Computed values

PBEsol predicts that wurtzite GaN with 16.7% Zn and 16.7% Si on the cation sublattice (ε = +2% (biaxial), (0001) film, Ga32Zn8Si8N48 SQS supercell, collective wurtzite-to-wurtzite inversion via the layered-hexagonal geometry) (remark: not checked against measurements) has a transition-state energy for polarization switching, relative to the initial polar state of 449.0 meV per formula unit, an energy of the polarization-reversed state with respect to the starting state, for a fixed dopant arrangement of 1.4 meV per formula unit and a switched charge density along c divided by two (Ps) of 129.5 μC/cm².

HSE06 predicts that the N-Ta pair (N(O)–Ta(Hf)) in m-HfO2 (most stable geometry for each charge state) (remark: its two charges lie on unlike sites or axes; not checked against measurements) has a charge-state transition level (0/-) referenced to the VBM of 5.03 eV, a dε(0/-1)/dP, referenced to the VBM of 17 meV/GPa and a pressure coefficient of EC − ε(0/-1) of -16 meV/GPa.

r2SCAN gives V substituting for Si at an intrinsic stacking fault (ISF) on (111) in Si (Fd-3m, #227) (charge state +1) (remark: the charge may not stay on the guest; the cell has no gap, so the charge may not stay on the guest) a magnetic moment of the vanadium atom on the lattice site closest to the fault of 1.32 μB and a magnetic moment of V far from the fault of 1.20 μB.

PBE0-D3(BJ)//ωB97X-D3(BJ) predicts that an intermediate of the gas-phase oxidative addition Ru(cod)(CO)2 + HCl → RuH(cod)Cl(CO)2 (singlet, with both the old and the new bonds; cod: 1,5-cyclooctadiene) (remark: not checked against measurements) has an enthalpy relative to the separated reactants at 298 K of -29.5 kJ/mol.

r2SCAN gives interstitial Cr (Cr(i)) diffusion in cubic GaAs (path: the lowest for long-range travel, charge +1) a migration energy of 0.46 eV.

r2SCAN ΔSCF on HSE06 geometries predicts that a Ga atom (bonded to 1 O at 1.87 Å and 3 N at 1.92 to 2.07 Å; 2.7 Å from the defect's centre; 1.6 Å into the GaN from the interface) at an N vacancy with added 2 H (charge +1; 0.3 Å into the amorphous SiO2 from the interface) in a stack of SiO2/GaN(1-100) stack (remark: atoms' shifts narrowly missed their lab check; one small model of the interface; atoms move off their sites; a lower structure may be missing) has a ΔBE (Ga 2p, same atom, with defect minus without) of 0.21 eV.

r2SCAN+rVV10 predicts that polar orthorhombic (Pca21) ZrO2 with Se on 3.12% of the anion sites (zero stress, Zr32O62Se2 supercell, single domain, axis 1 ∥ long axis, axis 3 ∥ P (fluorite reference)) (remark: not checked against measurements) has a C44 of 55 GPa, a C55 of 86 GPa and a C66 of 120 GPa.

r2SCAN+rVV10 gives antipolar orthorhombic (Pbca) Hf0.25Zr0.75O2 with Ba on 6.25% of the cation sites and compensating vacancies on 3.12% of the O sites (stress-free, one quasi-random Zr23Hf7Ba2O62 cell) a V/N_cation of 34.16 Å³.

harmonic transition-state theory on r2SCAN+rVV10//rev-vdW-DF2 predicts that the reaction Si2H6* → 2 SiH3* on Si-terminated CoSi2(111) precovered with 0.7 iPr-dad per nm² (1.49 nm² cell, iPr-dad: 1,4-diisopropyl-1,4-diazabutadiene) (remark: the same calculation in rev-vdW-DF2 missed its lab check on clean surfaces' barriers) has a log10 of the forward rate coefficient in s⁻¹ at 200 °C of 3.6, a log10 of the forward rate coefficient in s⁻¹ at 300 °C of 5.0, a log10 of the forward rate coefficient in s⁻¹ at 400 °C of 6.0, a log10 of the reverse rate coefficient in s⁻¹ per surface site at 300 °C, for unit coverages of the reacting species of -10.7 and a log10 of the reactive sticking coefficient at 300 °C, neglecting site blocking by the layer of -6.6.

rev-vdW-DF2 predicts that the band of the C-O stretch of CO bonded to three Ir (one mode per cell) at the reacting site after the step CoCp(CO)2 → Co(C5H5)(CO)* + CO* on bare Ir(111) (1.0 nm² cell) (remark: the product may have lower forms) has a bond length averaged over the stretching bonds of 1.202 angstrom.

r2SCAN+rVV10 predicts that a free-standing (111) film of 5 cation layers cut from polar orthorhombic (Pca21) ZrO2 (polar axis c, at -1.5% biaxial strain, with 1 × (OH⁻ added on the positive face and H⁺ added on the negative face) per 44 Å² cell) (remark: not checked against measurements; the bare film is only metastable) has an E(products) − E(reactants) per pair of charges put on the faces when the bare slab takes up H2O of -2.550 eV.

ωB97M-V//ωB97X-D3(BJ) gives the gas-phase dissociative ionization e⁻ + W(C2Me2)(CO)5 → W(CO)5 + MeC≡CMe⁺ + 2 e⁻ (C2Me2: 2-butyne) (remark: not checked against measurements) a 0 K thermochemical threshold energy of 10.61 eV.

PBEsol on r2SCAN+rVV10 geometries gives a shorted capacitor of tetragonal (P42/nmc) Hf0.5Zr0.5O2 (100) between O-ended IrO2(100) electrodes (8 cation planes thick, ordered alloy, clamped to the polar phase's lattice, pseudocubic indices, fourfold axis in the plane along the polar phase's long axis, rutile IrO2 strained to fit the film, abrupt single-domain model) (remark: not checked against measurements; an electrode reconstructed) an abs(Ez) in the film of 0.0 MV/cm.

rev-vdW-DF2 predicts that Ni(cyclo[C(CHCH3)CHCHCHCH])(EtCp) adsorbed on Al-terminated Ni2Al3(10-11) (remark: some starts fell apart, so it may be short-lived) has a net atoms-in-molecules (AIM) charge of the adsorbate of -3.57 e, an adsorption-induced work function shift Δφ for a surface area of 1.93 nm² per adsorbate of -0.25 eV and a highest adsorbate normal-mode frequency (harmonic approximation) of 3114 cm-1.

HSE06 on r2SCAN geometries gives a Zn atom (bonded to 5 O; 3.49 Å from the defect) at interstitial H (charge -1; as a hydroxyl; nearest metals Ga at 2.6 Å, Ga at 2.6 Å, Ga at 2.8 Å, Ga at 3.4 Å and Zn at 3.4 Å) in amorphous In-Ga-Zn oxide (In:Ga:Zn = 2:3:1) (remark: such values missed their lab check; a learned potential made the glass; it may ionize in a larger cell; metals trap two of the electrons, and in HSE06 such forms are almost never as stable as charge +1) a ⁶⁷Zn C_Q of 23.8 MHz.

r2SCAN gives the As-As pair (As(Ge)–As(Ge)) in rutile GeO2 (P42/mnm, #136) (most stable geometry for each charge state) (remark: the pair may not be bound; its two charges lie on unlike sites or axes; not checked against measurements) a charge-state transition level (2+/0) referenced to the VBM of 2.19 eV, a dε(+2/0)/dP, referenced to the VBM of 31 meV/GPa and a pressure coefficient of EC − ε(+2/0) of 21 meV/GPa.

PBEsol predicts that the SnS-type monolayer Sn2SSe with Sn and S in the upper half and Sn and Se in the lower half (coherent polarization reversal at fixed lattice) (remark: not checked against measurements) has a polarisation switching barrier of 8.36 meV per 4-atom cell.

B3LYP-D4/C-PCM with no outer waters gives [CrO2(C6H7O7)(OH)] in aqueous solution (tetrahedral, singlet, ligand bound by 1 alcohol O, protonated at carboxyl O ×3; ligand, in any protonation state: citrate) a bond length r(O-H) at the H bearing the most positive charge of 0.974 angstrom, a zero point energy EZP of 426.0 kJ/mol and a co-ordination number of the chromium centre of 4.

optB88-vdW//rev-vdW-DF2 predicts that the ligand detachment step [Al(N(CH3)2)(Me-amd)]_ad → [Al(N(CH3)2)]_ad + [Me-amd]_ad on the Al/Ru-terminated RuAl(110) slab (Me-amd: N,N'-dimethylacetamidinate) (remark: the same calculation in rev-vdW-DF2 missed its lab check) has an activation energy from the adsorbed reactant of 0.66 eV.

ωB97M-V//ωB97X-D3(BJ) predicts that the gas-phase ligand exchange Mo((CH3)3CN)2Cl2 + SiH3N(CH3)2 → Mo((CH3)3CN)2(N(CH3)2)Cl + SiH3Cl has a κ_Eckart (highest TS, 100 °C) of 1, a κ_Eckart (highest TS, 200 °C) of 1, a κ_Eckart (highest TS, 300 °C) of 1 and a κ_Eckart (highest TS, 400 °C) of 1.

r2SCAN+rVV10 gives a metal-ferroelectric-metal stack of (001)-oriented Pca2_1 Hf0.5Zr0.5O2 and Si-terminated CoSi2(001) at zero bias (8 cation planes thick, ordered alloy, fluorite-type CoSi2 strained to fit the film, abrupt single-domain model, polarization counted from cubic fluorite, with 1 O added for each outermost cation at its top interface, polarized away from the top interface, planes counted from the interface that the polarization points away from) (remark: not checked against measurements; the electrode is strained by up to 5.1%) a local cation–anion polar displacement normal to the interface at cation plane 7 of 0.29 angstrom.

HSE06 gives Cl on C's site next to vanadium (V, which isn't a vacancy) on Si's site in 4H-SiC (P63mc) (4H polytype, charge +1, spin 3/2, on the quasi-cubic site of C and the quasi-cubic site of Si, about Cs symmetry, nucleus: Cl with 3 Si at 2.24 to 2.55 Å and 1 V at 2.35 Å, part of the defect, 2.35 Å from the atom with the most spin) (remark: the isotropic part lacks core polarization; in a test radical the isotropic part was over 25% off the all-electron value) a smallest-magnitude principal value of the ³⁵Cl hyperfine tensor of 24.1 MHz, an intermediate-magnitude principal value of the ³⁵Cl hyperfine tensor of 25.1 MHz and a ³⁵Cl HFC tensor principal component (largest in magnitude) of 26.6 MHz.

LC-ωPBE-D3(BJ)/SMD//B3LYP-D4 gives the aqueous reaction with reactants H2O2 and Ge(GeH3)2(OGeH3)2 and products H2O and Ge(GeH3)(OGeH3)3 (pure water as a continuum only, non-dissociated solutes at 1 mol/L) (remark: checked against only a few measurements) a Gibbs free energy of reaction at 25 °C of -377.8 kJ/mol.

r2SCAN gives a Ga atom (with a share of the trapped electrons; neighbours O at 1.84, 1.84 and 1.89 Å; nearest metal In at 2.74 Å; 1.67 Å from the defect) at an O vacancy with one H 3.6 Å away (charge -1; as H on metal; the missing O was bonded to 3 In; the metals nearest to the vacant site are Ga at 1.7 Å, In at 1.7 Å, In at 2.3 Å, In at 3.1 Å and In at 3.1 Å) in amorphous In-Ga-Zn oxide (In:Ga:Zn = 3:1:1) (remark: a learned potential made the glass; it may ionize in a larger cell; metals trap two of the electrons, and in HSE06 such forms are almost never as stable as charge +1) an increase in s-electron count within the atomic sphere relative to the same atom without the defect of 0.06.

r2SCAN gives S at the coincidence interface of Ru(0001) with TiN(001) (most stable site, one solute atom per 1.01 nm², matched at 16:11 surface cells, rotated by 4.3°, TiN strained by 3.1% and -0.2%) (remark: an idealized interface, with no sites tried inside the TiN) a shortest S–Ru interatomic distance involving the solute of 2.34 angstrom, a shortest S–Ti interatomic distance involving the solute of 2.62 angstrom, a net Bader charge of the S solute of -0.76 e and a Voronoi cell volume of the S solute of 13.5 Å³.

PBEsol predicts that a single W adatom on one layer of pseudomorphic Cu on Rh(111) (remark: not checked against measurements; the adatom is metastable, as it's lower once it enters or rearranges the surface; it may sink or react before it hops; it's partly embedded in the top layer; the added element's arrangement is assumed) has a lowest hopping diffusion barrier of 1.824 eV and an exchange diffusion barrier with a surface atom of 0.065 eV.

HSE06 predicts that the P-P pair (P(Si)–P(Si)) in hafnon (HfSiO4) (most stable geometry for each charge state) (remark: the pair may not be bound; not checked against measurements) has a CTL (0/-2) referenced to the valence band edge, cell volume changed hydrostatically by -1.5% of 6.094 eV, a CTL (0/-2) referenced to the valence band edge, cell volume changed hydrostatically by +1.5% of 5.964 eV, an ε(0/-2) − E_VBM at -2% biaxial (001) strain of 6.143 eV, an ε(0/-2) − E_VBM at +2% biaxial (001) strain of 5.883 eV, a thermodynamic transition level (0/-2) relative to the valence band maximum, uniaxial stress along [100] giving -1% strain, energetically preferred orientation of 6.057 eV and a thermodynamic transition level (0/-2) relative to the valence band maximum, uniaxial stress along [100] giving +1% strain, energetically preferred orientation of 5.993 eV.

optB88-vdW//rev-vdW-DF2 gives the SiCl2(CH3)2* fragmentation step giving SiCl2CH3* + CH3* on an Cu(111) slab (remark: the same calculation in rev-vdW-DF2 missed its lab check) an activation energy from the adsorbed reactant of 2.58 eV and a transition-state energy relative to the gas-phase reactant of 2.04 eV.

r2SCAN ΔSCF on HSE06 geometries gives a Ga atom (bonded to 4 O at 1.77 to 1.94 Å; 2.7 Å from the defect's centre; 0.5 Å into the amorphous InGaZnO4 from the interface) at an O vacancy (charge +2; 0.2 Å into the amorphous InGaZnO4 from the interface) in a stack of bilayer of a-Al2O3 on top of a-InGaZnO4 (remark: atoms' shifts narrowly missed their lab check; one small model of the interface; includes a wider rearrangement of the stack; not converged with the cell's size) a Ga 2p CLS vs. mean BE inside defect-free a-InGaZnO4 of 0.73 eV.

HSE06 gives Si on Ga's site with added H near the interface of Al2O3 on GaN(0001) (Al2O3/GaN interface 1, gallium-polar (0001) orientation of the GaN, 3.5 Å into the GaN) (remark: one site in one model; the passivant doesn't stay bonded at the defect; not checked against measurements) a H binding energy at fixed charge state q = +1 (free-atom reference, positive = bound) of -0.58 eV.

PBEsol ΔSCF on r2SCAN+rVV10 geometries predicts that an O atom (bonded to S, and to Ru of the surface) of intact adsorbed SO2 on Ru(0001) surface with a monolayer of hydrogen adsorbed at fcc hollow sites (surface coverage 0.99 nm⁻²) (remark: a bond of the surface opens) has an O 1s binding energy (referenced to the Fermi level, calibrated to one measured line) of 530.43 eV.

rev-vdW-DF2 predicts that CCHCHCHO(a) → CCHCHCO(a) + H(a) on the Pt(111) facet (remark: not checked against measurements) has a ΔE_rxn (species adsorbed separately) of -0.46 eV.